Computed values

[r2SCAN+rVV10] monoclinic TaCl5 (tantalum(V) chloride) in C2/m: cohesive energy per atom with spin-orbit coupling (SOC) = 4.03 eV/atom
[r2SCAN+U+rVV10 shifted to the HSE06 gap] rhombohedral Cs3Rb3MnCl8 in R-3m: long-wavelength refractive index = 1.56, ε_inf = 2.43, real refractive index (589 nm) = 1.58, long-wavelength birefringence = 0.006, birefringence at 589 nm = 0.006, Abbe no. = 46
[r2SCAN+U] cubic KHg2UCl6 in Fm-3m: computed smallest valence-to-conduction band separation at the same k-point = 1.22 eV, computed band gap with SOC = 1.03 eV
[DFT-r2SCAN] La4PdGa3 in Pmm2: average volume per atom = 27.3 Å³/atom
[DFT-r2SCAN] tetragonal Hf2TiSi2 in P4/mbm: NN Si–Si separation = 2.43 Å, minimum Hf–Si interatomic distance = 2.67 Å, minimum Ti–Si interatomic distance = 2.68 Å
[r2SCAN+rVV10] monoclinic KCr5Te8 in C2/m: N(EF) = 0.25 per eV per atom
[DFT-r2SCAN] tetragonal SrRuGe3 in I4mm: ε1 at 633 nm = -7.4, imaginary part of the dielectric function at 633 nm = 17
[DFT-r2SCAN] orthorhombic TaNb12Pt3 in Pmmm: free-carrier plasma frequency = 2.49 eV, root-mean-square Fermi velocity = 2.10 ×10⁵ m/s, ρλ = 18.7 ×10⁻¹⁶ Ω m², plasma frequency along the direction where it is lowest = 2.09 eV, maximum plasma frequency = 2.85 eV, ρ × λ (best axis) = 15.1 ×10⁻¹⁶ Ω m²
[r2SCAN shifted to the HSE06 gap] monoclinic Ag2Mg3(AsO4)3 in C2/c: long-wavelength refractive index = 1.86, ε_inf = 3.45, real refractive index (589 nm) = 1.94, long-wavelength birefringence = 0.171, birefringence at 589 nm = 0.244, direct absorption edge (α = 1 μm⁻¹) = 2.25 eV
[DFT-r2SCAN] hexagonal Y5Zr3Ni16As12 in P-62m: N_4d(EF) of Y in states/(eV·Y atom) = 0.31, N_4d(EF) of Zr in states/(eV·Zr atom) = 0.68, N_3d(EF) of Ni in states/(eV·Ni atom) = 0.64, N_4s(EF) of As in states/(eV·As atom) = 0.013, N_4p(EF) of As in states/(eV·As atom) = 0.27
[r2SCAN+rVV10] CaSb2 in P21/m, 121Sb Mössbauer spectrum: mean isomer shift δ with respect to InSb = -1.25 mm/s
[DFT-r2SCAN] monoclinic AgInF4 in C2/c: E(VB) − E(VB−1) = 0.00 eV
[r2SCAN+rVV10] Hg2SnI2 in Cmmm: imaginary part of the dielectric constant due to interband transitions at 3 eV = 7.6, imaginary part of the dielectric constant due to interband transitions at 5 eV = 5.3
[DFT-r2SCAN] tetragonal Cr3B2 in P4/mbm: avg. Bader vol. (Cr) = 9.1 Å³, avg. Bader vol. (B) = 8.6 Å³
[r2SCAN shifted to the HSE06 gap] monoclinic AcWO4F in C2/m: direct absorption edge (α = 1 μm⁻¹) = 6.42 eV, computed optical absorption onset relative to Eg = 0.24 eV, direct absorption edge (α = 10 μm⁻¹) = 6.68 eV, 589 nm absorption coefficient due to k-conserving transitions = 0.00 per μm, ideal solar cell efficiency for a 0.5 μm thick absorber with direct absorption only = 0.0 %
[DFT-r2SCAN] NaTmGeO4 in Pnma: bulk modulus K = 103 GPa